Calculated properties

Within r2SCAN meta-GGA, the recoil ejection of MgF from the surface of initially bare MgO(100), then modified (O replaced by 2 F: 5.7 per nm²) (kick along the outward normal to the group MgF as a whole with ligands that it shared with its neighbours, which has 1 Mg-O, 3 Mg-F and 2 F-Mg bonds to the surface and whose Mg lies 0.16 Å below the highest atom, 1.41 nm² cell at 0 K) is found to have a mean Bader charge of the F bonded to it (before the kick) of -0.87 e, a mean Bader charge of the Mg bonded to it (before the kick) of 1.68 e and a mean Bader charge of the O bonded to it (before the kick) of -1.65 e.